- Tb10B2Br15 in P-1: r²SCAN+rVV10 Im ε_inter at ħω = 3 eV 2.4, Im ε_inter at ħω = 5 eV 2.2
- C16H14NPS2 in No. 7: r²SCAN+rVV10 C 2p orbital occupancy per atom 2.9, band center ε_2p − E_VBM of occupied C states -4.98 eV, H 1s orbital occupancy per atom 0.7, band center ε_1s − E_VBM of occupied H states -5.96 eV, P 3p orbital occupancy per atom 2.8, band center ε_3p − E_VBM of occupied P states -3.19 eV
- RbKPuBr6 in P-31c: r²SCAN+rVV10 shifted to the HSE06 gap refractive index in the long-wavelength limit 1.75, clamped-ion dielectric permittivity ε(∞) 3.08, n at 589 nm 1.84, long-wavelength birefringence 0.039, birefringence (λ = 589 nm) 0.068, photon energy hν at the 1 per micron onset of direct absorption 2.53 eV
- PrLuSe3 in No. 63: r²SCAN+rVV10 (remark: 4f levels left out) dE_g/dP -40.6 meV/GPa, calculated ∂Eg/∂(ln V) 2.93 eV, calculated volume deformation potential of the minimum direct band gap 2.01 eV, bulk modulus 72.0 GPa
- Rb2Ag2PuTe4 in No. 12: r²SCAN+rVV10 separation of the two highest valence bands in the VBM spin channel 0.13 eV
- CeYbSi2O7 in No. 5: r²SCAN+U calculated energy gap 0.00 eV
- Y2RuPdAl4 in No. 38: r2SCAN meta-GGA density of states at the Fermi energy 0.59 per eV per atom
- VW2MoCr in No. 11: r2SCAN meta-GGA N_3d(EF) of V in states/(eV·V atom) 0.53, N_5d(EF) of W in states/(eV·W atom) 0.28, N_4d(EF) of Mo in states/(eV·Mo atom) 0.29, N_3d(EF) of Cr in states/(eV·Cr atom) 0.53
- TaNbGaC in No. 187: r2SCAN meta-GGA tantalum electric field gradient (Vzz) 8.69 ×10²¹ V/m², EFG asymmetry parameter η at the Ta site 0.00, magnitude of the Ta quadrupole coupling constant 666 MHz, frequency of the uppermost Ta NQR line 143 MHz, niobium electric field gradient (Vzz) 3.46 ×10²¹ V/m², EFG asymmetry parameter η at the Nb site 0.00
- Co5Ni in No. 8: r2SCAN meta-GGA V/N 10.6 Å3/atom
- Sc(SO4)Cl in No. 129: HSE06 hybrid DFT calculated direct band gap 6.13 eV, calculated electronic band gap Eg with SOC included 5.84 eV
- NaY2BiO6 in No. 146: r²SCAN + SOC SOC-induced valence-band spin splitting 5 meV, conduction-band spin splitting 0.00 meV
- MnTiTe4 in No. 10: r²SCAN+rVV10 plasma frequency 2.99 eV, Fermi-surface rms average of vF 4.78 ×10⁵ m/s, ρ·λ 27.8 ×10⁻¹⁶ Ω m², lowest free-carrier plasma energy 2.36 eV, maximum Drude plasma frequency 3.44 eV, resistivity–mean free path product along the best axis 20.9 ×10⁻¹⁶ Ω m²
- Ba3CrNp2O9 in No. 8: r²SCAN+U calculated energy gap 1.44 eV
- BaNiPtIn2 in No. 129: r2SCAN meta-GGA calculated electronic band gap Eg with SOC included 0.00 eV
- Ag3NiCl6 in No. 148: r²SCAN+U Ag magnetic moment -0.14 μ_B
- SrPtZn6 in No. 123: r2SCAN meta-GGA Bader volume averaged over Sr sites 19.2 Å³, Bader volume averaged over Pt sites 23.7 Å³, Bader volume averaged over Zn sites 18.0 Å³
- RbNi(CO3)2 in No. 15: r²SCAN+U Bader volume averaged over Rb sites 24.3 Å³, Bader volume averaged over Ni sites 8.7 Å³, Bader volume averaged over C sites 3.0 Å³, Bader volume averaged over O sites 14.5 Å³
- CsNaTiSe3 in No. 63: r²SCAN+rVV10 electron effective mass me* along the c direction 0.43 m0, electron mass parallel to the a-axis 1.0 m0, me*[010] 11 m0
- V12CoSi3 in No. 47: r2SCAN meta-GGA Bader volume averaged over V sites 11.2 Å³, Bader volume averaged over Co sites 16.0 Å³, Bader volume averaged over Si sites 17.5 Å³
- MnIr5Zn2B2 in P4/mbm: r2SCAN meta-GGA density of states at the Fermi level with spin-orbit coupling 0.27 per eV per atom, atomisation energy per atom including spin-orbit effects 5.30 eV/atom
- K2VF5 in No. 71: r²SCAN+U shifted to the HSE06 gap refractive index for 589 nm light polarised parallel to the a-axis 1.41, real part of the refractive index for E ∥ b at 589 nm 1.44, real part of the refractive index for E ∥ c at 589 nm 1.45
- Pr5C2Br9 in P21/c: r²SCAN+rVV10 average Bader charge of Pr 1.88 e, average Bader charge of C -1.37 e, average Bader charge of Br -0.74 e
- Sc4CoPt3 in No. 139: r2SCAN meta-GGA G 44.6 GPa, elastic modulus 120 GPa, ν 0.35, crystallographic density Dx 9.86 g/cm3, bulk modulus 133 GPa, universal anisotropy index (5G_V/GR + KV/KR − 6) 0.85